Compound	Case	Method	Remark	Result
gas-phase reaction Ir(Me-amd)(chd) → Ir(chd) + Me-amd	Me-amd: N,N'-dimethylacetamidinato, chd: 1,3-cyclohexadiene	a collision-limit estimate on CCSD(T)//PBE0-D3(BJ)	not checked against measurements; the program warned about an electronic state	log10 of an upper bound on the high-pressure rate constant in s⁻¹ (200 °C) -32.4; log10 of an upper bound on the high-pressure rate constant in s⁻¹ (300 °C) -23.1; log10 of an upper bound on the high-pressure rate constant in s⁻¹ (400 °C) -16.6
gas-phase reaction HfCpH3 → HfCpH2 + H	-	a collision-limit estimate on CCSD(T)//PBE0-D3(BJ)	not checked against measurements	log10 of an upper bound on the high-pressure rate constant in s⁻¹ (200 °C) -19.8; log10 of an upper bound on the high-pressure rate constant in s⁻¹ (300 °C) -13.4; log10 of an upper bound on the high-pressure rate constant in s⁻¹ (400 °C) -8.9
the gas-phase reaction Hf(NMe2)(OMe)3 → Hf(OMe)3 + NMe2	-	a collision-limit estimate on PBE0-D3(BJ)	not checked against measurements	log10 of an upper bound on the high-pressure rate constant in s⁻¹ (200 °C) -19.9; log10 of an upper bound on the high-pressure rate constant in s⁻¹ (300 °C) -13.1; log10 of an upper bound on the high-pressure rate constant in s⁻¹ (400 °C) -8.2
gas-phase reaction TaCpCl4 → TaCpCl3 + Cl	-	a collision-limit estimate on ωB97M(2)//PBE0-D3(BJ)	not checked against measurements	log10 of an upper bound on the high-pressure rate constant in s⁻¹ (200 °C) -18.9; log10 of an upper bound on the high-pressure rate constant in s⁻¹ (300 °C) -12.7; log10 of an upper bound on the high-pressure rate constant in s⁻¹ (400 °C) -8.3
gas-phase reaction AuMe3(PF3) → AuMe3 + PF3	-	a collision-limit estimate on CCSD(T)//PBE0-D3(BJ)	not checked against measurements	log10 of an upper bound on the high-pressure rate constant in s⁻¹ (200 °C) 7.2; log10 of an upper bound on the high-pressure rate constant in s⁻¹ (300 °C) 9.2; log10 of an upper bound on the high-pressure rate constant in s⁻¹ (400 °C) 10.6
gas-phase reaction Y(SiH3)Cl2 → YCl2 + SiH3	-	a collision-limit estimate on PBE0-D3(BJ)	not checked against measurements	log10 of an upper bound on the high-pressure rate constant in s⁻¹ (400 °C) -0.7
gas-phase reaction Rh(Me-amd)(C2H4)2 → Rh(Me-amd)(C2H4) + C2H4	Me-amd: N,N'-dimethylacetamidinato	a collision-limit estimate on ωB97M(2)//PBE0-D3(BJ)	not checked against measurements	log10 of an upper bound on the high-pressure rate constant in s⁻¹ (200 °C) -0.2
gas-phase reaction HfEt(OMe)3 → Hf(OMe)3 + Et	-	a collision-limit estimate on PBE0-D3(BJ)	not checked against measurements	log10 of an upper bound on the high-pressure rate constant in s⁻¹ (200 °C) -11.4; log10 of an upper bound on the high-pressure rate constant in s⁻¹ (300 °C) -5.9; log10 of an upper bound on the high-pressure rate constant in s⁻¹ (400 °C) -2.0
gas-phase reaction [InMeCl2]2 → 2 InMeCl2	-	a collision-limit estimate on r2SCAN-D4//PBE0-D3(BJ)	not checked against measurements	log10 of an upper bound on the high-pressure rate constant in s⁻¹ (200 °C) 4.6; log10 of an upper bound on the high-pressure rate constant in s⁻¹ (300 °C) 7.2; log10 of an upper bound on the high-pressure rate constant in s⁻¹ (400 °C) 9.0
the gas-phase reaction Pd(PF3)4 → Pd(PF3)3 + PF3	-	a collision-limit estimate on ωB97M-V//PBE0-D3(BJ)	not checked against measurements	log10 of an upper bound on the high-pressure rate constant in s⁻¹ (200 °C) 11.3
gas-phase reaction MgCp(OMe) → MgCp + OMe	-	a collision-limit estimate on CCSD(T)//PBE0-D3(BJ)	not checked against measurements	log10 of an upper bound on the high-pressure rate constant in s⁻¹ (200 °C) -26.6; log10 of an upper bound on the high-pressure rate constant in s⁻¹ (300 °C) -18.8; log10 of an upper bound on the high-pressure rate constant in s⁻¹ (400 °C) -13.3